Task: estimate the optB86b-vdW result for orthorhombic NiPdIn2 (Pmm2) (+1% biaxial strain in the (001) plane).
Answer: DOS within ~0.4 eV of E_F 0.429 states/eV per atom

Q: What does GGA-PBEsol give for monoclinic Ta4W3Ru (C2/m)?
A: The DOS within ~0.4 eV of E_F is 0.492 states/eV per atom and the ΔE vs. Pmmm order is -0.122 meV per atom.

Task: estimate the r²SCAN result for orthorhombic Pt10CdIn (Cmmm) (+1.6% biaxial strain in the (001) plane).
Answer: DOS within ~0.4 eV of E_F 0.806 states/eV per atom, elastic strain energy 4.546 meV per atom and mean in-plane stress (negative in compression) 2.651 GPa

Q: What does GGA-PBEsol give for hexagonal titanium mononitride (P-6m2)?
A: The DOS within ~0.4 eV of E_F is 0.664 states/eV per atom, the spin polarization around the Fermi energy is 15.53 % and the largest single-site spin moment (m_max) is 0.338 μ_B.

Task: estimate the MS-B86bl result for Ti3TaSe8 (P-3m1) (on the lattice of Hf3TaSe8).
Answer: DOS within ~0.4 eV of E_F 0.435 states/eV per atom

Q: What does GGA-PBEsol give for trigonal HfMo3Se2Te6 (P3m1) (+2.4% uniaxial strain along [0001])?
A: The DOS within ~0.4 eV of E_F is 0.239 states/eV per atom.

Q: What does LAK give for tetragonal Zr2Fe2GeSb (I-42d) (spins alternating (001) planes)?
A: The DOS within ~0.4 eV of E_F is 0.394 states/eV per atom and the largest single-site spin moment (m_max) is 2.168 μ_B.

Q: What does GGA-PBEsol give for cubic TiCu2Al (Pm-3m)?
A: The DOS within ~0.4 eV of E_F is 0.670 states/eV per atom, the spin polarization around the Fermi energy is 0.09 %, the largest single-site spin moment (m_max) is 0.812 μ_B and the ΔE vs. Fm-3m order is 108.3 meV per atom.

Q: What does r2SCAN+rVV10 give for monoclinic WSn3S7Te (Pm)?
A: The DOS within ~0.4 eV of E_F is 0.205 states/eV per atom.

Task: estimate the HSE12s result for MnFe4Pt3Pd4 (Pmmm) (remark: not the ground state; doubtful: the run may have ended in a false, metastable or unconverged electronic or spin state).
Answer: DOS within ~0.4 eV of E_F 0.321 states/eV per atom, spin polarization around the Fermi energy -31.65 % and largest single-site spin moment (m_max) 4.410 μ_B

Task: estimate the TPSS result for trigonal ordered GaP0.5As0.5 (P-3m1) (on the lattice of Al2PAs).
Answer: DOS within ~0.4 eV of E_F 0.341 states/eV per atom

Task: estimate the r²SCAN result for triclinic Hf2V7C6 (P1).
Answer: DOS within ~0.4 eV of E_F 0.412 states/eV per atom